{"formula": "bare (111) slab of bixbyite-phase Y2O3", "case": "surface Y atom (bonded to 5 O, and to O of the adsorbate; 1.0 Å below the adsorbate-free surface's top heavy atom; one of 3 alike) beside reacted acetic acid (split into C2H3O2 (on Y) and H (on O)), coverage 0.52 per nm²", "xc": "HSE06 ΔSCF on r2SCAN+rVV10 geometries", "remark": "its lab check passed, but had no case like this; other products may be lower; less sure for a transition metal in a compound", "core-level Y 3d5/2 binding-energy shift (relative to the substrate's own line) [eV]": 0.29}
{"formula": "gaseous tris(methylcyclopentadienyl)yttrium (Y(MeCp)3)", "case": "Y atom (bonded to 15 C), isolated molecule", "xc": "HSE06 ΔSCF on r2SCAN+rVV10 geometries", "remark": "its lab check passed, but lacked some of these elements; less sure for a transition metal in a compound", "core-level Y 3d5/2 binding-energy shift (relative to Y bonded to 15 C in gaseous YCp3) [eV]": -0.30}
{"formula": "gaseous tris(N,N'-diisopropylformamidinato)yttrium (Y(iPr-fmd)3)", "case": "Y atom (bonded to 6 N and 3 C), isolated molecule", "xc": "r2SCAN ΔSCF on r2SCAN+rVV10 geometries", "remark": "its lab check passed, but lacked some of these elements; less sure for a transition metal in a compound", "core-level Y 3d5/2 binding-energy shift (relative to Y bonded to 15 C in gaseous YCp3) [eV]": -0.46, "initial-state part of the Y 3d5/2 shift (relative to Y bonded to 15 C in gaseous YCp3) [eV]": -0.97, "final-state (screening) part of the Y 3d5/2 shift (relative to Y bonded to 15 C in gaseous YCp3) [eV]": 0.51}